{"compound": "Na2ZrSeO6", "space_group": "R-3, rhombohedral", "system": "(0001) biaxial strain, ε = -1%", "method": "PET-OMat-S (machine-learned potential)", "energy relative to the unstrained structure [meV atom⁻¹]": 2.034, "mean biaxial stress (tension positive) [GPa]": -2.884}
{"compound": "Cd3HgSe4", "space_group": "Pm, monoclinic", "system": "(100) biaxial strain, ε = -2.4%", "method": "DFT-LDA", "energy relative to the unstrained structure [meV atom⁻¹]": 8.974, "mean biaxial stress (tension positive) [GPa]": -2.182}
{"compound": "LaScO2Se", "space_group": "Cmcm, orthorhombic", "system": "under uniaxial strain of +3.6% in the [100] direction", "method": "MACE-MPA-0 (machine-learned potential)", "energy relative to the unstrained structure [meV atom⁻¹]": 10.68, "uniaxial stress (+ tensile, − compressive) [GPa]": 5.239}
{"compound": "SnGe5", "space_group": "P2_1/m, monoclinic", "system": "+1.5% biaxial (001) strain at constant perpendicular cell length", "method": "MACE-MPA-0 (machine-learned potential)", "energy relative to the unstrained structure [meV atom⁻¹]": 4.950, "mean biaxial stress (tension positive) [GPa]": 2.005}
{"compound": "Sc6Ru4FeCo", "space_group": "P4/mmm, tetragonal", "system": "under uniaxial strain of +3% in the [100] direction", "method": "HSE", "remark": "doubtful", "energy relative to the unstrained structure [meV atom⁻¹]": 7.870, "uniaxial stress (+ tensile, − compressive) [GPa]": 5.107}
{"compound": "MnIn2SnO6", "space_group": "R3, rhombohedral", "system": "+3% biaxial (10-10) strain at constant perpendicular cell length", "method": "PET-OMat-S (machine-learned potential)", "energy relative to the unstrained structure [meV atom⁻¹]": 20.78, "mean biaxial stress (tension positive) [GPa]": 8.033}
{"compound": "CHN5O3", "space_group": "Cc, monoclinic", "system": "under uniaxial strain of -0.8% in the [001] direction", "method": "rVV10", "energy relative to the unstrained structure [meV atom⁻¹]": 0.034, "uniaxial stress (+ tensile, − compressive) [GPa]": -0.116}
{"compound": "Cs2Hg2Br2I3Cl", "space_group": "Pm, monoclinic", "system": "under uniaxial strain of -1.6% in the [001] direction", "method": "r²SCAN", "energy relative to the unstrained structure [meV atom⁻¹]": 0.348, "uniaxial stress (+ tensile, − compressive) [GPa]": -0.113}
{"compound": "MgHgZn2TeSe3", "space_group": "Cm, monoclinic", "system": "(001) biaxial strain, ε = -3%", "method": "PET-OMat-S (machine-learned potential)", "energy relative to the unstrained structure [meV atom⁻¹]": 8.662, "mean biaxial stress (tension positive) [GPa]": -1.720}
{"compound": "Nb2C", "space_group": "P-3m1", "system": "+0.75% biaxial strain in the (10-10) plane", "method": "MACE-MPA-0 (machine-learned potential)", "energy relative to the unstrained structure [meV atom⁻¹]": 1.563, "mean biaxial stress (tension positive) [GPa]": 2.351}
{"compound": "CdHgSSe", "space_group": "P3m1, trigonal", "system": "(0001) biaxial strain, ε = -0.8%", "method": "GGA-PBEsol", "energy relative to the unstrained structure [meV atom⁻¹]": 1.027, "mean biaxial stress (tension positive) [GPa]": -0.693}
{"compound": "Ti4SnS10", "space_group": "C2/m, monoclinic", "system": "(001) biaxial strain, ε = +3.6%", "method": "rev-vdW-DF2", "energy relative to the unstrained structure [meV atom⁻¹]": 13.03, "mean biaxial stress (tension positive) [GPa]": 2.850}
{"compound": "A15 V3Au", "space_group": "Pm-3n", "system": "+1.5% biaxial strain in the (111) plane", "method": "PET-MAD-S 1.6 (machine-learned potential)", "energy relative to the unstrained structure [meV atom⁻¹]": 3.774, "mean biaxial stress (tension positive) [GPa]": 2.804}
{"compound": "CuC2N3", "space_group": "Cmcm, orthorhombic", "system": "under uniaxial strain of +2% in the [001] direction", "method": "rev-vdW-DF2", "energy relative to the unstrained structure [meV atom⁻¹]": 1.290, "uniaxial stress (+ tensile, − compressive) [GPa]": 1.899}
{"compound": "SrCu2GeS4", "space_group": "P3_221, trigonal", "system": "under uniaxial strain of +4.5% in the [11-20] direction", "method": "SevenNet-l3i5 (machine-learned potential)", "energy relative to the unstrained structure [meV atom⁻¹]": 7.802, "uniaxial stress (+ tensile, − compressive) [GPa]": 2.636}
{"compound": "NdNiAl2", "space_group": "Cmcm", "system": "-2% uniaxial strain along [001]", "method": "GGA-PBEsol", "remark": "doubtful: the cells may be in different spin or electronic states, so their differences needn't come from the stated change", "energy relative to the unstrained structure [meV atom⁻¹]": -7.816}